When Pd substituting for Ta in LaTaO4 (Cmc21) (12.5% Pd) is calculated with WC, the net magnetic moment of the simulation cell (spin only) is 1 μB.
We ran rVV10 on an As atom occupying an O lattice site (As(O)) (3-fold site) in orthorhombic CuGeO3 (1/18 substitution) (remark: not the ground state) and found that its net magnetic moment of the simulation cell (spin only) is 3 μB and its largest local spin magnetic moment μ_spin is 0.594 μB.
We ran r²SCAN on a neutral Na vacancy (site 3 of 3) in Na3MoO3F3 (R3) (30-atom cell) and found that its net magnetic moment of the simulation cell (spin only) is 1 μB and its largest local spin magnetic moment μ_spin is 0.258 μB.
We ran r2SCAN+rVV10 on a neutral Cd monovacancy (V(Cd)) (next to 1 S and 3 Se) in Cd2Zn3S3Se2 (Cm, #8) (30-atom host supercell) (remark: doubtful: the moment doesn't fit the electron count, so bands are partly filled on this k-mesh) and found that its net magnetic moment of the simulation cell (spin only) is 0.898 μB and its largest local spin magnetic moment μ_spin is 0.115 μB.
We ran r²SCAN on a Co atom occupying a Si lattice site (Co(Si)) in Mg2SiO4 (P-3m1, #164) (1/6 substitution) and found that its net magnetic moment of the simulation cell (spin only) is 5 μB and its largest local spin magnetic moment μ_spin is 3.048 μB.
We ran B3LYP on a Ga atom occupying a Ge lattice site (Ga(Ge)) in CuInGeO4 (Cc, #9) (1/4 substitution) and found that its net magnetic moment of the simulation cell (spin only) is 1 μB.
We ran r2SCAN+rVV10 on a neutral Se vacancy (site 5 of 6) in ZrSn4S4Se6 (P3m1) (45-atom cell) (remark: doubtful: the moment doesn't fit the electron count, so bands are partly filled on this k-mesh) and found that its net magnetic moment of the simulation cell (spin only) is 1.751 μB and its largest local spin magnetic moment μ_spin is 0.309 μB.
When a neutral Nb monovacancy (V(Nb)) in BaNb2O6 (C2/m, #12) (27-atom host supercell) is calculated with PBEsol (remark: doubtful: the cell isn't fully relaxed), the net magnetic moment of the simulation cell (spin only) is 1 μB and the largest local spin magnetic moment μ_spin is 0.629 μB.
We ran vdW-DF-C09 on an Y atom occupying a vanadium lattice site (Y(V)) in LuVO4 (C2/c, #15) (1/4 substitution) and found that its net magnetic moment of the simulation cell (spin only) is 2 μB and its largest local spin magnetic moment μ_spin is 0.575 μB.
We ran vdW-DF-cx on Na substituting for Ba in Ba2CaS3 (P-3m1) (1 in 8) (remark: doubtful: the moment doesn't fit the electron count, so bands are partly filled on this k-mesh) and found that its net magnetic moment of the simulation cell (spin only) is 0.532 μB and its largest local spin magnetic moment μ_spin is 0.059 μB.
When a S atom occupying a Cl lattice site (S(Cl)) in a sheet of TlOCl (1/8 substitution) is calculated with r2SCAN+rVV10, the net magnetic moment of the simulation cell (spin only) is 1 μB and the largest local spin magnetic moment μ_spin is 0.779 μB.
We ran r²SCAN on a H atom occupying an O lattice site (H(O)) in cubic Sc2O3 (Ia-3, #206) (1/24 substitution) (remark: doubtful: the cell isn't fully relaxed) and found that its net magnetic moment of the simulation cell (spin only) is 1 μB and its largest local spin magnetic moment μ_spin is 0.159 μB.
When an I atom occupying a S lattice site (I(S)) in IrSF (R3m, #160) (1/16 substitution) is calculated with r2SCAN+D3(BJ), the net magnetic moment of the simulation cell (spin only) is 1 μB and the largest local spin magnetic moment μ_spin is 0.163 μB.
We ran PBEsol on an In atom occupying a Ti lattice site (In(Ti)) in Mg2ZrTiO6 (P4mm, #99) (1/4 substitution) (remark: doubtful: the moment doesn't fit the electron count, so bands are partly filled on this k-mesh) and found that its net magnetic moment of the simulation cell (spin only) is 0.777 μB and its largest local spin magnetic moment μ_spin is 0.489 μB.
We ran AM05 on a neutral native Cu interstitial (Cu(i)) in Sr5Cu2O8 (I4/mmm, #139) (45-atom host supercell) (remark: doubtful) and found that its net magnetic moment of the simulation cell (spin only) is 0.171 μB and its largest local spin magnetic moment μ_spin is 0.048 μB.
We ran HSE06 on a Zn atom occupying a Li lattice site (Zn(Li)) in Li2VF6 (P42/mnm, #136) (1/8 substitution) and found that its net magnetic moment of the simulation cell (spin only) is 5 μB and its largest local spin magnetic moment μ_spin is 1.531 μB.
When Pb substituting for Sc (5-fold site) in Sc2Zn2O5 (R3m) (1 in 8) is calculated with r2SCAN+rVV10 (remark: doubtful: the run may have ended in a false, metastable or unconverged electronic or spin state), the net magnetic moment of the simulation cell (spin only) is 0.125 μB and the largest local spin magnetic moment μ_spin is 0.026 μB.
We ran r²SCAN on a neutral Ba monovacancy (V(Ba)) in Ba2LaRuO6 (R-3, #148) (30-atom host supercell) (remark: not the ground state) and found that its net magnetic moment of the simulation cell (spin only) is 7 μB and its largest local spin magnetic moment μ_spin is 1.711 μB.
When neutral antisite Te on the I sublattice (Te(I)) in Cs2TeCl4I2 (I4/m, #87) (36-atom host supercell) is calculated with MVS, the net magnetic moment of the simulation cell (spin only) is 1.007 μB and the largest local spin magnetic moment μ_spin is 0.489 μB.
When O substituting for F in LaSF (Pnma) (1 in 8) is calculated with TASK, the net magnetic moment of the simulation cell (spin only) is 0.996 μB and the largest local spin magnetic moment μ_spin is 0.361 μB.
We ran MVS on a Fe atom occupying a Ni lattice site (Fe(Ni)) in Mg4NiO5 (C2/m, #12) (1/5 substitution) and found that its net magnetic moment of the simulation cell (spin only) is 12 μB and its largest local spin magnetic moment μ_spin is 3.631 μB.
When Fe substituting for Cd in chalcopyrite CdGeP2 (I-42d) (1 in 8) is calculated with r2SCAN+rVV10, the net magnetic moment of the simulation cell (spin only) is 4 μB and the largest local spin magnetic moment μ_spin is 3.253 μB.
When a Fe atom occupying a Mg lattice site (Fe(Mg)) in Mg2AgAlS4 (I-42m, #121) (1/16 substitution) is calculated with PBEsol, the net magnetic moment of the simulation cell (spin only) is 4 μB and the largest local spin magnetic moment μ_spin is 3.171 μB.
When a neutral Li monovacancy (V(Li)) in Na2LiRhH6 (Fm-3m, #225) (40-atom host supercell) is calculated with rSCAN, the net magnetic moment of the simulation cell (spin only) is 1 μB and the largest local spin magnetic moment μ_spin is 0.050 μB.
We ran PBEsol on a neutral Gd vacancy in Gd3CuSnS7 (P63) (24-atom cell) (remark: doubtful) and found that its net magnetic moment of the simulation cell (spin only) is 34.39 μB and its largest local spin magnetic moment μ_spin is 6.923 μB.
When Zn substituting for Cu in CuAu-ordered CuAlSe2 (P-4m2) (1 in 8) is calculated with vdW-DF2 (remark: doubtful: the moment doesn't fit the electron count, so bands are partly filled on this k-mesh), the net magnetic moment of the simulation cell (spin only) is 0.628 μB and the largest local spin magnetic moment μ_spin is 0.055 μB.
When a Sc atom occupying a Ba lattice site (Sc(Ba)) in scheelite-type BaWO4 (1/8 substitution) is calculated with r²SCAN, the net magnetic moment of the simulation cell (spin only) is 1 μB and the largest local spin magnetic moment μ_spin is 0.266 μB.
When a neutral Mn monovacancy (V(Mn)) in K2MnI5 (I4mm, #107) (32-atom host supercell) is calculated with r²SCAN, the net magnetic moment of the simulation cell (spin only) is 13 μB and the largest local spin magnetic moment μ_spin is 4.422 μB.
When Cd substituting for Y in gamma-Y2Si2O7 (P21/c) (1 in 8) is calculated with r2SCAN+D3(BJ) (remark: doubtful: the cell isn't fully relaxed), the net magnetic moment of the simulation cell (spin only) is 1 μB and the largest local spin magnetic moment μ_spin is 0.178 μB.
When P substituting for S (site 1 of 2) in KS (P-62m) (1 in 18) is calculated with r²SCAN, the net magnetic moment of the simulation cell (spin only) is 0.999 μB and the largest local spin magnetic moment μ_spin is 0.287 μB.
We ran r2SCAN+rVV10 on a neutral native O interstitial (O(i)) in Rb4IrO4 (C2/m, #12) (36-atom host supercell) and found that its net magnetic moment of the simulation cell (spin only) is 12 μB and its largest local spin magnetic moment μ_spin is 1.347 μB.
When a neutral O monovacancy (V(O)) in BaOsCoO6 (P312, #149) (27-atom host supercell) is calculated with vdW-DF2, the net magnetic moment of the simulation cell (spin only) is 3.001 μB and the largest local spin magnetic moment μ_spin is 0.835 μB.